Ga2 Ir1 Pd1 Sr1 (P4/nmm) was studied in r2SCAN, where its quadrupole coupling size (Ir) equals 496 MHz and its highest NQR line (Ir) equals 248 MHz.
Rb2Cr2NpS6 (C2/m) was studied in r²SCAN shifted to the HSE06 gap, where its calculated onset above band gap equals 0.55 eV, its onset of direct absorption at 10 per μm equals 3.45 eV, its direct absorption at 589 nm equals 0.00 per μm and its efficiency of an ideal solar cell 0.5 μm thick by direct absorption equals 4.1 %.
Nb1 O6 Ru1 Sr2 (I4/m) was studied in r2SCAN, where its spin wave stiffness equals 1030 meV Å² and its exchange stiffness equals 3.3 pJ/m.
Mg2 Pt2 Zn1 (Immm) was studied in r2SCAN, where its field gradient Vzz (Pt) equals -41.3 ×10²¹ V/m² and its field gradient's asymmetry (Pt) equals 0.45.